DFT results

Formula, Symmetry, Functional, Result, measured
Ir₂S₂Sc₇, No. 44, r2SCAN, mass per unit volume 5.95 g/cc; signed distance to the hull of all other phases (positive above) 34 meV/atom; cohesion energy 5.63 eV/atom; Fermi-level density of states 0.51 per eV per atom, -
Sc3ZrCu2, P4/mmm, r2SCAN, mass per unit volume 5.08 g/cc; signed distance to the hull of all other phases (positive above) 31 meV/atom; cohesion energy 4.42 eV/atom; Fermi-level density of states 0.78 per eV per atom, -
Mg4Te3Se, P-4m2, r2SCAN, mass per unit volume 3.65 g/cc; signed distance to the hull of all other phases (positive above) 15 meV/atom; cohesion energy 3.17 eV/atom, -
PrSbTe, P4/nmm, r2SCAN, mass per unit volume 7.04 g/cc; signed distance to the hull of all other phases (positive above) -86 meV/atom; Fermi-level density of states 0.23 per eV per atom, -
Al₃Ge₃Y, No. 194, r2SCAN, mass per unit volume 4.23 g/cc; signed distance to the hull of all other phases (positive above) 31 meV/atom; cohesion energy 4.12 eV/atom; Fermi-level density of states 0.12 per eV per atom, -
Y6Ir2O, C2/m, r2SCAN, mass per unit volume 7.28 g/cc; signed distance to the hull of all other phases (positive above) 69 meV/atom; cohesion energy 5.83 eV/atom; Fermi-level density of states 0.68 per eV per atom, -
NbO₆Ti₂, No. 162, r²SCAN+rVV10, mass per unit volume 4.96 g/cc; signed distance to the hull of all other phases (positive above) 43 meV/atom; cohesion energy 6.90 eV/atom; Fermi-level density of states 0.52 per eV per atom, -
AuO₃Y, No. 57, r2SCAN, mass per unit volume 8.29 g/cc; signed distance to the hull of all other phases (positive above) -28 meV/atom; cohesion energy 5.29 eV/atom, -
CuIrLa₂, No. 11, r2SCAN, mass per unit volume 9.06 g/cc; signed distance to the hull of all other phases (positive above) 1 meV/atom; cohesion energy 5.26 eV/atom; Fermi-level density of states 0.74 per eV per atom, -
Hf₄N₄Ta, No. 87, r2SCAN, mass per unit volume 14.04 g/cc; signed distance to the hull of all other phases (positive above) 74 meV/atom; cohesion energy 7.47 eV/atom; Fermi-level density of states 0.27 per eV per atom, -
double perovskite La₂MgMnO₆, -, r2SCAN, mass per unit volume 6.45 g/cc; signed distance to the hull of all other phases (positive above) -75 meV/atom; cohesion energy 6.18 eV/atom, -
AgGe₂Te₃, No. 71, r²SCAN+rVV10, mass per unit volume 6.97 g/cc; signed distance to the hull of all other phases (positive above) 24 meV/atom; cohesion energy 3.16 eV/atom; Fermi-level density of states 0.41 per eV per atom, -
NW₃Zr₃, No. 227, r2SCAN, mass per unit volume 11.74 g/cc; signed distance to the hull of all other phases (positive above) 71 meV/atom; cohesion energy 7.13 eV/atom; Fermi-level density of states 0.64 per eV per atom, -
Fe₁₁Si₅, No. 221, r2SCAN, mass per unit volume 7.39 g/cc; signed distance to the hull of all other phases (positive above) 64 meV/atom; cohesion energy 4.83 eV/atom; Fermi-level density of states 0.53 per eV per atom, -
Bi₂SSe₂, No. 62, r²SCAN+rVV10, mass per unit volume 7.45 g/cc; signed distance to the hull of all other phases (positive above) 10 meV/atom; cohesion energy 3.13 eV/atom, -
In6IrO12, R-3, r2SCAN, mass per unit volume 7.66 g/cc; signed distance to the hull of all other phases (positive above) 22 meV/atom; cohesion energy 4.52 eV/atom, -
In₂Pd₅, No. 72, r2SCAN, mass per unit volume 10.79 g/cc; signed distance to the hull of all other phases (positive above) 51 meV/atom; cohesion energy 4.09 eV/atom; Fermi-level density of states 0.36 per eV per atom, -
Ca₃FeMoO₇, No. 8, r²SCAN+U, mass per unit volume 4.22 g/cc; signed distance to the hull of all other phases (positive above) 78 meV/atom, -
Ba₂CdGa₇, No. 115, r2SCAN, mass per unit volume 6.32 g/cc; signed distance to the hull of all other phases (positive above) 8 meV/atom; cohesion energy 2.98 eV/atom; Fermi-level density of states 0.31 per eV per atom, -
RbSn₃Zn, No. 63, r²SCAN+rVV10, mass per unit volume 5.89 g/cc; signed distance to the hull of all other phases (positive above) 33 meV/atom; cohesion energy 2.72 eV/atom; Fermi-level density of states 0.26 per eV per atom, -
InNa₃O₃, No. 14, r2SCAN, mass per unit volume 3.70 g/cc; signed distance to the hull of all other phases (positive above) 55 meV/atom; cohesion energy 3.63 eV/atom, -
CeInNi, No. 189, PBEsol, mass per unit volume 8.68 g/cc; Fermi-level density of states 0.76 per eV per atom, -
Cu2TiTe3, C2/m, r²SCAN+rVV10, mass per unit volume 6.67 g/cc; signed distance to the hull of all other phases (positive above) -30 meV/atom; cohesion energy 3.93 eV/atom; Fermi-level density of states 0.05 per eV per atom, -
BaHgS₂, No. 26, r²SCAN+rVV10, mass per unit volume 6.00 g/cc; signed distance to the hull of all other phases (positive above) -25 meV/atom; cohesion energy 3.67 eV/atom, density = 5.92 g/cm³ (measured density)